{"formula": "SnGe3Se3Te", "sg": "#6", "case": "P incorporated on the Se sublattice (next to 3 Ge), 8.33% P substitution", "xc": "rev-vdW-DF2", "lattice constant a [Å]": 4.441, "lattice constant b [Å]": 3.994, "lattice constant c [Å]": 11.40, "mean distance from the doped site to its 3 nearest neighbours [Å]": 2.450, "change in volume per atom [%]": -1.797}
{"formula": "NiNbSi", "sg": "#216", "xc": "PBE", "lattice constant a [Å]": 5.670}
{"formula": "B3 BeS", "xc": "PBE", "lattice constant a [Å]": 4.877, "density [g/cm³]": 2.352, "mean distance to the nearest neighbour [Å]": 2.112, "mean distance from S to its 4 nearest neighbours [Å]": 2.112, "expt.": "a = 4.86 Å (sphalerite, powder), density = 2.36 g/cm³ (cubic, 298 K)"}
{"formula": "CoPt2NiSi2", "sg": "R3m", "case": "Zn substituting for Si (next to 1 Co, 3 Ni and 3 Pt), 25% Zn", "xc": "r2SCAN", "lattice constant a [Å]": 3.875, "lattice constant c [Å]": 19.33, "mean distance from the doped site to its 7 nearest neighbours [Å]": 2.405, "change in volume per atom [%]": 2.158}
{"formula": "trigonal Te", "xc": "PBEsol", "lattice constant a [Å]": 4.314, "lattice constant c [Å]": 5.962, "expt.": "a = 4.457, c = 5.927 Å (A8, hexagonal, 298 K)"}
{"formula": "VNb3C2", "sg": "#156", "xc": "PBE", "lattice constant a [Å]": 3.092, "lattice constant c [Å]": 9.717}
{"formula": "TiZr2HfSi4", "sg": "#6", "xc": "r2SCAN", "lattice constant a [Å]": 5.224, "lattice constant b [Å]": 3.748, "lattice constant c [Å]": 6.865}
{"formula": "Nb2LiNaO6", "sg": "#146", "xc": "PBE", "lattice constant a [Å]": 5.393, "lattice constant c [Å]": 14.00}